{"formula": "LaZnGe3", "sg": "I-4m2", "xc": "DFT (r2SCAN)", "c-axis resistivity–mean free path product [10⁻¹⁶ Ω m²]": 16.36}
{"formula": "MgLaCu2Ge2", "sg": "P-3m1", "case": "on the lattice of MgLaPd2Ge2", "xc": "DFT (r2SCAN)", "c-axis resistivity–mean free path product [10⁻¹⁶ Ω m²]": 14.85}
{"formula": "MoPt2", "sg": "I4/mmm", "case": "lattice parameters set to TaPt2 values", "xc": "DFT (PBEsol)", "c-axis resistivity–mean free path product [10⁻¹⁶ Ω m²]": 35.15}
{"formula": "TaNb4", "sg": "I4/mmm", "xc": "DFT (r2SCAN)", "c-axis resistivity–mean free path product [10⁻¹⁶ Ω m²]": 4.867}
{"formula": "TiZn3", "sg": "P4/mmm", "xc": "DFT (r2SCAN)", "c-axis resistivity–mean free path product [10⁻¹⁶ Ω m²]": 11.75}
{"formula": "Cd2AgZn", "sg": "P4mm", "case": "on the lattice of Au2AgZn", "xc": "DFT (PBEsol)", "c-axis resistivity–mean free path product [10⁻¹⁶ Ω m²]": 10.46}
{"formula": "LiAuTe2", "sg": "P3m1", "xc": "DFT (PBEsol)", "c-axis resistivity–mean free path product [10⁻¹⁶ Ω m²]": 277.2}
{"formula": "Cu5Si", "sg": "R32", "xc": "DFT (r2SCAN)", "c-axis resistivity–mean free path product [10⁻¹⁶ Ω m²]": 10.58}
{"formula": "LaRh2SiAs", "sg": "I4mm", "xc": "DFT (r2SCAN)", "c-axis resistivity–mean free path product [10⁻¹⁶ Ω m²]": 13.36}
{"formula": "Mg2ZnCu3", "sg": "R-3m", "xc": "DFT (r2SCAN)", "c-axis resistivity–mean free path product [10⁻¹⁶ Ω m²]": 7.518}
{"formula": "Ta2MoZn", "sg": "P4/mmm", "xc": "DFT (r2SCAN)", "c-axis resistivity–mean free path product [10⁻¹⁶ Ω m²]": 20.22}
{"formula": "BaY2Ag3", "sg": "P4/mmm", "xc": "DFT (r2SCAN)", "c-axis resistivity–mean free path product [10⁻¹⁶ Ω m²]": 34.32}
{"formula": "Ag3Au2Zn", "sg": "P4/mmm", "xc": "DFT (PBEsol)", "c-axis resistivity–mean free path product [10⁻¹⁶ Ω m²]": 9.756}
{"formula": "Pd2AuIn2", "sg": "P3m1", "xc": "DFT (r2SCAN)", "c-axis resistivity–mean free path product [10⁻¹⁶ Ω m²]": 16.82}
{"formula": "SrRuRhAs2", "sg": "I-4m2", "xc": "DFT (r2SCAN)", "c-axis resistivity–mean free path product [10⁻¹⁶ Ω m²]": 35.74}
{"formula": "HfTi2In", "sg": "P4/mmm", "xc": "DFT (r2SCAN)", "c-axis resistivity–mean free path product [10⁻¹⁶ Ω m²]": 12.68}
{"formula": "YAgZn", "sg": "P-6m2", "case": "on the lattice of YAgAl", "xc": "DFT (PBEsol)", "c-axis resistivity–mean free path product [10⁻¹⁶ Ω m²]": 10.80}
{"formula": "NiB4", "sg": "R-3m", "xc": "DFT (r2SCAN)", "c-axis resistivity–mean free path product [10⁻¹⁶ Ω m²]": 8.447}
{"formula": "SrPtAs", "sg": "P63/mmc", "xc": "DFT (r2SCAN)", "c-axis resistivity–mean free path product [10⁻¹⁶ Ω m²]": 94.75}
{"formula": "Sn2Te", "sg": "P63/mmc", "xc": "DFT (PBEsol)", "c-axis resistivity–mean free path product [10⁻¹⁶ Ω m²]": 18.17}
{"formula": "TiRh2In", "sg": "P4/mmm", "xc": "DFT (PBEsol)", "remark": "doubtful", "c-axis resistivity–mean free path product [10⁻¹⁶ Ω m²]": 53.90}
{"formula": "ZrTa2W3", "sg": "P4/mmm", "case": "on the lattice of ZrTa2Nb3", "xc": "DFT (r2SCAN)", "c-axis resistivity–mean free path product [10⁻¹⁶ Ω m²]": 16.33}
{"formula": "CaGeN", "sg": "P4/nmm", "xc": "DFT (PBEsol)", "remark": "doubtful", "c-axis resistivity–mean free path product [10⁻¹⁶ Ω m²]": 105.1}
{"formula": "MoTa2W3", "sg": "P4/mmm", "xc": "DFT (r2SCAN)", "c-axis resistivity–mean free path product [10⁻¹⁶ Ω m²]": 10.54}
{"formula": "Co2TiSi2", "sg": "I4/mmm", "case": "lattice parameters set to Co2HfSi2 values", "xc": "DFT (PBEsol)", "c-axis resistivity–mean free path product [10⁻¹⁶ Ω m²]": 7.927}
{"formula": "Ti2V2Au", "sg": "I4/mmm", "xc": "DFT (r2SCAN)", "c-axis resistivity–mean free path product [10⁻¹⁶ Ω m²]": 16.17}
{"formula": "TiTaCu", "sg": "P4/nmm", "case": "lattice parameters set to TiWCu values", "xc": "DFT (PBEsol)", "c-axis resistivity–mean free path product [10⁻¹⁶ Ω m²]": 17.96}
{"formula": "CaPt2BP", "sg": "I4mm", "case": "lattice parameters set to CaCo2BP values", "xc": "DFT (PBEsol)", "c-axis resistivity–mean free path product [10⁻¹⁶ Ω m²]": 7.969}
{"formula": "Ca2MgGa3", "sg": "R-3m", "case": "lattice parameters set to Ca2MgAl3 values", "xc": "DFT (PBEsol)", "c-axis resistivity–mean free path product [10⁻¹⁶ Ω m²]": 14.87}
{"formula": "YAg3P", "sg": "P4mm", "case": "lattice parameters set to YPt3P values", "xc": "DFT (PBEsol)", "c-axis resistivity–mean free path product [10⁻¹⁶ Ω m²]": 17.53}
{"formula": "Y4ZnAl", "sg": "P4/mmm", "xc": "DFT (r2SCAN)", "c-axis resistivity–mean free path product [10⁻¹⁶ Ω m²]": 21.65}
{"formula": "LaCuGa2Al", "sg": "I-4m2", "case": "lattice parameters set to LaAgGa2Al values", "xc": "DFT (r2SCAN)", "c-axis resistivity–mean free path product [10⁻¹⁶ Ω m²]": 25.48}